First-principles data

formula; system; theory; remark; segregation energy from a substitutional site in bulk NiSi (negative if bound) (most stable site) [eV]
P on the Si site at the (110) twin boundary in MnP-type NiSi; area per solute atom of 0.68 nm²; RPBE; not checked against measurements; -0.08